Formula	Symmetry	System	Method	Remark	Result
LiCaGaN2(010) surface	P2_1/c	10.3 Å film	hybrid DFT (HSE06)	-	EA 1.73 eV
CrPd5Au6	Immm	-	DFT (PBEsol)	not the ground state	longitudinal sound velocity vl (polycrystalline) 3.980 km s⁻¹; transverse sound velocity vt of the polycrystalline aggregate 1.760 km s⁻¹; elastic-constant Debye temperature TD 236.3 K
BaPtBi	P-6m2	lanthanum at the barium position (LaBa), 1 in 8	r²SCAN+SOC	-	electronic DOS in a window of about ±0.4 eV centered on the Fermi energy 0.563 states/eV per atom
MgCuP(10-10) surface	P6_3mc	3.4 Å film	DFT (LDA)	doubtful	workfunction 4.41 eV
C	R-3m	phosphorus at a substitutional site (PC) (site 1 of 2), 1 in 64	DFT (LDA)	doubtful: the moment doesn't fit the electron count, so bands are partly filled on this k-mesh	total magnetic moment per cell 0.555 μ_B; largest atomic spin magnetic moment 0.055 μ_B
V2CrMn	Fm-3m	neutral vanadium-site vacancy (v_V), 32-atom cell, from the pure elements	DFT (r2SCAN)	-	defect formation enthalpy ΔHf 4.73 eV
ZrNbAl4	F-43m	-	DFT (r2SCAN)	-	electronic DOS in a window of about ±0.4 eV centered on the Fermi energy 0.395 states/eV per atom
Ta5W4	I4/mmm	-	DFT (PBEsol)	-	electronic DOS in a window of about ±0.2 eV centered on the Fermi energy 0.755 states/eV per atom; Voigt–Reuss–Hill shear modulus 78.79 GPa; polycrystalline Young's modulus (Hill) 214.2 GPa; C11 374.1 GPa; C12 195.7 GPa; C13 189.0 GPa
SrPt2GaAl	I-4m2	(100) surface, 4.2 Å film	DFT (PBEsol)	-	workfunction 3.51 eV
Ba5O4	I4/m	-	hybrid DFT (HSE06)	doubtful: it includes the strain energy of another functional's geometry	ΔHf -2.19 eV atom⁻¹
MgPd6Ag5	Cmmm	(010) surface, 12.0 Å film	hybrid DFT (HSE06)	doubtful	workfunction 4.73 eV
WCo4Al(10-10) surface	P-3m1	8.0 Å film	MACE-MPA-0 (machine-learned potential)	-	surface formation energy 2.23 J/m^2
PbGeO4	Pnc2	-	SCAN	doubtful	directionally averaged hole effective mass (harmonic mean) 2.284 m_0
CoCu2Al(11-20) surface	R3m	6.5 Å film	DFT (PBEsol)	-	magnetization M 0.35 μ_B/atom
SrCaPtAu	-	(110) film, about 8 Å thick, with Cu for the outermost Au	DFT (PBEsol)	doubtful	electronic DOS in a window of about ±0.2 eV centered on the Fermi energy 0.436 states/eV per atom
ordered PbS0.25Se0.25Te0.5(010) surface	Cm	8.8 Å film	DFT (PBEsol)	-	mean nearest-neighbor separation 2.861 Å; height difference between the highest and lowest nuclei in the film 7.091 Å; smallest interatomic separation 2.734 Å